[r²SCAN] amorphous Ga₂O₃, 16 non-hydroxyl O atoms (those within 4 Å of the defect) at interstitial H (charge +1; as a hydroxyl; nearest metals Ga at 2.4 Å, Ga at 2.5 Å, Ga at 2.7 Å, Ga at 3.0 Å and Ga at 3.5 Å) (remark: not checked against measurements; a learned potential made the glass; includes a lasting rearrangement of the glass; without the cell's charged background, about 0.2 eV higher per unit of positive charge): mean O 1s binding energy shift in the initial-state approximation, relative to the same atoms without the defect = -0.01 eV
[r²SCAN] amorphous In-Ga-Zn oxide (In:Ga:Zn = 1:4:1), 15 O atoms (those within 4 Å of the defect) at an O vacancy holding one H (charge -1; as H on metal; the missing O was bonded to 1 In, 2 Ga and 1 Zn; nearest metals Zn at 2.1 Å, In at 2.2 Å, Ga at 2.2 Å, Ga at 2.8 Å and Zn at 3.1 Å) (remark: not checked against measurements; a learned potential made the glass; it may ionize in a larger cell; metals trap two of the electrons, and in HSE06 such forms are almost never as stable as charge +1; without the cell's charged background, about 0.2 eV higher per unit of positive charge): mean O 1s binding energy shift in the initial-state approximation, relative to the same atoms without the defect = -0.11 eV
[r²SCAN] amorphous oxide of In and Ga in the atomic ratio 1:1, 12 non-hydroxyl O atoms (those within 4 Å of the defect) at interstitial H (charge -1; as a hydroxyl; nearest metals Ga at 2.3 Å, Ga at 2.6 Å, In at 2.6 Å, Ga at 2.7 Å and In at 2.7 Å) (remark: not checked against measurements; a learned potential made the glass; metals trap two of the electrons, and in HSE06 such forms are almost never as stable as charge +1; includes a lasting rearrangement of the glass; without the cell's charged background, about 0.2 eV higher per unit of positive charge): mean O 1s binding energy shift in the initial-state approximation, relative to the same atoms without the defect = -0.03 eV
[r²SCAN] amorphous oxide of In and Zn in the atomic ratio 5:1, 12 O atoms (those within 4 Å of the defect) at an O vacancy (charge +2; the missing O was bonded to 1 In and 2 Zn; nearest metals In at 2.2 Å, Zn at 2.3 Å, Zn at 2.5 Å, In at 3.2 Å and In at 3.7 Å) (remark: not checked against measurements; a learned potential made the glass; without the cell's charged background, about 0.2 eV higher per unit of positive charge): mean O 1s binding energy shift in the initial-state approximation, relative to the same atoms without the defect = 0.16 eV
[r²SCAN] amorphous 5:1:3 indium-gallium-zinc oxide, 12 O atoms (those within 4 Å of the defect) at interstitial H (charge -1; as H on metal; nearest metals Zn at 1.7 Å, In at 1.9 Å, In at 2.7 Å, In at 3.3 Å and Ga at 3.3 Å) (remark: not checked against measurements; a learned potential made the glass; usually not the lowest form at this charge; without the cell's charged background, about 0.2 eV higher per unit of positive charge): mean O 1s binding energy shift in the initial-state approximation, relative to the same atoms without the defect = -0.19 eV
[r²SCAN] amorphous 10:1:1 indium-gallium-zinc oxide, 11 O atoms (those within 4 Å of the defect) at interstitial H (charge -1; as H on metal; nearest metals Ga at 1.6 Å, In at 2.9 Å, In at 3.1 Å, Zn at 3.2 Å and In at 3.3 Å) (remark: not checked against measurements; a learned potential made the glass; the structure isn't a minimum in HSE06; usually not the lowest form at this charge; without the cell's charged background, about 0.2 eV higher per unit of positive charge): mean O 1s binding energy shift in the initial-state approximation, relative to the same atoms without the defect = -0.14 eV
[r²SCAN] amorphous oxide of Ga and Zn in the atomic ratio 1:2, 10 non-hydroxyl O atoms (those within 4 Å of the defect) at interstitial H (charge +1; as a hydroxyl; nearest metals Zn at 2.3 Å, Zn at 2.4 Å, Ga at 2.5 Å, Zn at 2.8 Å and Zn at 3.0 Å) (remark: not checked against measurements; a learned potential made the glass; without the cell's charged background, about 0.2 eV higher per unit of positive charge): mean O 1s binding energy shift in the initial-state approximation, relative to the same atoms without the defect = -0.03 eV
[r²SCAN] amorphous oxide of In and Zn in the atomic ratio 1:1, 11 O atoms (those within 4 Å of the defect) at an O vacancy (charge 0; the missing O was bonded to 2 In and 2 Zn; nearest metals In at 1.4 Å, Zn at 1.7 Å, In at 2.6 Å, Zn at 2.7 Å and Zn at 3.0 Å) (remark: not checked against measurements; a learned potential made the glass; it may ionize in a larger cell): mean O 1s binding energy shift in the initial-state approximation, relative to the same atoms without the defect = 0.00 eV
[r²SCAN] amorphous 3:1:1 indium-gallium-zinc oxide, 15 non-hydroxyl O atoms (those within 4 Å of the defect) at an O vacancy holding two H (charge +2; as one H on metal and a hydroxyl; the missing O was bonded to 4 In; nearest metals In at 2.1 Å, In at 2.5 Å, In at 2.6 Å, In at 3.1 Å and In at 3.7 Å) (remark: not checked against measurements; a learned potential made the glass; without the cell's charged background, about 0.2 eV higher per unit of positive charge): mean O 1s binding energy shift in the initial-state approximation, relative to the same atoms without the defect = 0.00 eV
[r²SCAN] amorphous oxide of In and Ga in the atomic ratio 1:5, 108 O atoms, quenched structure 5, no defects (remark: not checked against measurements; a learned potential made the glass): average initial-state O 1s binding energy shift of the 3 atoms coordinated by 2 Ga, relative to the average over all O atoms = -0.62 eV, average initial-state O 1s binding energy shift of the 46 atoms coordinated by 3 Ga, relative to the average over all O atoms = 0.16 eV, average initial-state O 1s binding energy shift of the 6 atoms coordinated by 4 Ga, relative to the average over all O atoms = 0.25 eV, mean O 1s core-level binding-energy shift in the initial-state approximation for the 8 sites coordinated by 2 In and 1 Ga, referenced to the mean of all O sites = -0.43 eV, mean O 1s core-level binding-energy shift in the initial-state approximation for the 4 sites coordinated by 2 In and 2 Ga, referenced to the mean of all O sites = 0.25 eV, mean O 1s core-level binding-energy shift in the initial-state approximation for the 38 sites coordinated by 1 In and 2 Ga, referenced to the mean of all O sites = -0.13 eV
[r²SCAN] amorphous 2:3:1 indium-gallium-zinc oxide, 14 O atoms (those within 4 Å of the defect) at an O vacancy (charge +2; the missing O was bonded to 2 In, 1 Ga and 1 Zn; nearest metals In at 2.0 Å, Zn at 2.0 Å, In at 2.4 Å, Ga at 2.6 Å and Ga at 3.6 Å) (remark: not checked against measurements; a learned potential made the glass; without the cell's charged background, about 0.2 eV higher per unit of positive charge): mean O 1s binding energy shift in the initial-state approximation, relative to the same atoms without the defect = 0.10 eV
[r²SCAN] amorphous In-Ga-Zn oxide (In:Ga:Zn = 1:2:1), 11 O atoms (those within 4 Å of the defect) at an O vacancy holding one H (charge +1; as H on metal; the missing O was bonded to 1 In and 2 Ga; nearest metals Ga at 1.6 Å, Ga at 2.8 Å, In at 2.8 Å, In at 2.9 Å and Zn at 3.2 Å) (remark: not checked against measurements; a learned potential made the glass; without the cell's charged background, about 0.2 eV higher per unit of positive charge): mean O 1s binding energy shift in the initial-state approximation, relative to the same atoms without the defect = 0.06 eV
[r²SCAN] amorphous oxide of Ga and Zn in the atomic ratio 1:1, 13 non-hydroxyl O atoms (those within 4 Å of the defect) at interstitial H (charge -1; as a hydroxyl; nearest metals Zn at 2.4 Å, Ga at 2.5 Å, Ga at 2.6 Å, Zn at 2.7 Å and Ga at 3.0 Å) (remark: not checked against measurements; a learned potential made the glass; metals trap two of the electrons; includes a lasting rearrangement of the glass; without the cell's charged background, about 0.2 eV higher per unit of positive charge): mean O 1s binding energy shift in the initial-state approximation, relative to the same atoms without the defect = -0.10 eV
[r²SCAN] amorphous oxide of Ga and Zn in the atomic ratio 1:5, 9 non-hydroxyl O atoms (those within 4 Å of the defect) at interstitial H (charge -1; as a hydroxyl; nearest metals Zn at 2.4 Å, Zn at 2.4 Å, Zn at 2.5 Å, Ga at 2.6 Å and Zn at 2.8 Å) (remark: not checked against measurements; a learned potential made the glass; metals trap two of the electrons, and in HSE06 such forms are almost never as stable as charge +1; without the cell's charged background, about 0.2 eV higher per unit of positive charge): mean O 1s binding energy shift in the initial-state approximation, relative to the same atoms without the defect = -0.07 eV
[r²SCAN] amorphous oxide of In and Ga in the atomic ratio 1:2, 13 non-hydroxyl O atoms (those within 4 Å of the defect) at interstitial H (charge -1; as a hydroxyl; nearest metals Ga at 2.5 Å, Ga at 2.6 Å, In at 2.6 Å, Ga at 2.8 Å and In at 2.8 Å) (remark: not checked against measurements; a learned potential made the glass; metals trap two of the electrons, and in HSE06 such forms are almost never as stable as charge +1; includes a lasting rearrangement of the glass; without the cell's charged background, about 0.2 eV higher per unit of positive charge): mean O 1s binding energy shift in the initial-state approximation, relative to the same atoms without the defect = 0.03 eV
[r²SCAN] amorphous oxide of In and Zn in the atomic ratio 1:5, 16 O atoms (those within 4 Å of the defect) at an O vacancy holding two H (charge 0; as two H on metals; the missing O was bonded to 4 Zn; nearest metals Zn at 1.9 Å, Zn at 1.9 Å, Zn at 2.3 Å, Zn at 2.4 Å and Zn at 3.1 Å) (remark: not checked against measurements; a learned potential made the glass): mean O 1s binding energy shift in the initial-state approximation, relative to the same atoms without the defect = 0.01 eV